First-principles data

Formula  Symmetry  Case  experiment  Functional  Remark  Result
Mg2CdZn2Te5  C2  -  -  r²SCAN+rVV10  -  density 4.92 g/cm³; energy above competing phases 12 meV/atom; cohesive energy 2.80 eV/atom
YHf3N4  Cmmm  -  -  DFT-r2SCAN  -  spin polarisation of the current, negative for the minority spin 0.00 %; lowest plasma frequency of any direction 6.97 eV; highest plasma frequency of any direction 7.44 eV; resistivity times mean free path 9.5 10⁻¹⁶ Ω m²; resistivity times mean free path, along the best axis 9.0 10⁻¹⁶ Ω m²; resistivity times mean free path, along the worst axis 10.0 10⁻¹⁶ Ω m²
rhombohedral magnesium cyanamide  R-3m  -  -  r²SCAN+rVV10  without LO-TO splitting  highest zone-center phonon 2148 cm⁻¹
orthorhombic CdHg2SeTe2  Cmc21  (100) surface plane  -  DFT-r2SCAN  -  ionization energy 5.5 eV
orthorhombic Cl5Gd2I  Amm2  -  -  DFT-r2SCAN  the magnetic order is undecided  magnetic moment 1.8 μB per atom
Ti6BN3  P21/m  (10-2) surface  -  DFT-r2SCAN  -  work function 4.5 eV
cubic Ag3Mg3Zn8  Pm-3m  spin-restricted  -  DFT-r2SCAN  -  density 6.04 g/cm³; cohesive energy 1.78 eV/atom; states at Fermi level 0.249 per eV per atom
CaTa2N4  Ama2  -  -  DD-r²SCANH with spin-orbit coupling  -  excess of the least direct gap over the band gap by DD-r2SCANH 0.18 eV
Ti3C2N  Immm  -  -  r²SCAN with the coupling to phonons  -  Sommerfeld coefficient γ in r2SCAN 4.84 mJ/(mol K²)
rhombohedral Co4Hf3Zn  R-3m  -  -  DFT-r2SCAN  -  bulk modulus 159 GPa
orthorhombic O2PdRb3  Pnnm  -  -  DFT-HSE06  -  calculated band gap 1.8 eV
tetragonal AsGdOZn  P4/nmm  -  -  DFT-r2SCAN  -  volume 18 Å³ per atom
BiGe4Te5  R-3m  -  -  DFT-r2SCAN  -  density 6.81 g/cm³; energy above competing phases 139 meV/atom; cohesive energy 2.90 eV/atom; states at Fermi level 0.44 per eV per atom
trigonal CaCu2S2  P-3m1  -  -  r²SCAN+rVV10  -  bulk modulus 87 GPa
MnVSbO6  Pbcn  -  -  HSE06, on the structure from r²SCAN+U  -  electronic permittivity 4.99
ZnBeTe2  I-42d  temperature: 900, bands: hse06, carriers: electrons, doping: 19  -  perturbation theory (r²SCAN)  -  electronic permittivity, as AMSET was given it 7.4
monoclinic CDy3S2  C2/m  -  -  DFT-r2SCAN  -  formation energy -1.9 eV per atom
CaPrCrO4  Cmc21  -  -  r²SCAN+U  -  formation energy -3.1 eV per atom
beta-VTeO4  P21/c  -  -  r²SCAN+U  -  formation energy -1.8 eV per atom
orthorhombic Lu3O7Ta  C2221  -  -  Boltzmann equation in r²SCAN  -  share of the lattice thermal conductivity that is tunnelling between modes at 300 K by the Boltzmann equation in r2SCAN 29.54 %; ratio of the best direction's lattice thermal conductivity to the worst's at 300 K by the Boltzmann equation in r2SCAN 1.46; lattice thermal conductivity in r2SCAN at 300 K in the worst direction 1.81 W/(m K); mean width of the phonons, as a share of their frequency, at 300 K by the Boltzmann equation in r2SCAN 4.33 %; mean lattice thermal conductivity at 300 K by the Boltzmann equation in r2SCAN 2.15 W/(m K)
monoclinic O6Si2Ti  C2/c  -  -  DFT-HSE06  -  calculated least direct gap 5.26 eV
orthorhombic Cd2HgSeTe2  Cmc21  -  -  r²SCAN+rVV10  -  volume 33 Å³ per atom
tetragonal Ni2Sc2Zn  P4/mbm  -  -  DFT-r2SCAN  -  volume 16 Å³ per atom
tetragonal AlHf4P  P4/mcc  -  -  DFT-r2SCAN  -  volume 19 Å³ per atom
PbBi2S4  Pnma  -  -  AMSET without the carriers' screening of phonons (r²SCAN's bands fitted to HSE06's, with spin-orbit coupling)  -  mobility of holes at 600 K by AMSET 12 cm²/(V s); peak power factor with holes at 600 K by AMSET 4.5 μW/(cm K²); Seebeck coefficient with 10¹⁹ holes per cm³ at 600 K by AMSET 350 μV/K; peak figure of merit with holes at 600 K for an assumed lattice 0.24; mobility of holes at 600 K by AMSET along the second-best axis 10 cm²/(V s); rate at which polar phonons scatter holes in the pure crystal at 600 K 245.1 per ps
hexagonal Al3AuNb2  P63/mmc  -  -  DFT-r2SCAN  -  bulk modulus 166 GPa
monoclinic PdPtSi2  P21/m  (011) surface plane  -  DFT-r2SCAN  -  surface energy 1.2 J/m²
cubic silicon nitride  -  -  band gap = 4.8 eV (c (cubic))  GW (G0W0@r²SCAN)  -  calculated band gap 5.5 eV
orthorhombic Ba3O7Sr4  Immm  -  -  DFT-HSE06  -  calculated least direct gap 3.86 eV; calculated band gap with spin-orbit coupling 3.78 eV
monoclinic CaGd2Te4  P2/m  -  -  r²SCAN+rVV10  -  free path beyond which half of the heat is carried at 300 K by the Boltzmann equation in r2SCAN 29.6 nm; share of the heat-carrying phonons' scattering that is by four-phonon collisions at 300 K by the Boltzmann equation in r2SCAN 7.9 %
monoclinic Ag2AlInS2Se2  C2  -  -  DFT-r2SCAN  -  lattice thermal conductivity in its best direction at 300 K by the Boltzmann equation in r2SCAN 0.64 W/(m K)
tetragonal CuIn2LiTe4  I-4  -  -  strained cells' levels (r²SCAN, without spin-orbit coupling)  -  holes' deformation potential 1.2 eV